hybrid DFT (HSE06) predicts that CdBe2HgSe4 (space group I-42m) has a m_e* of 0.16 m_0.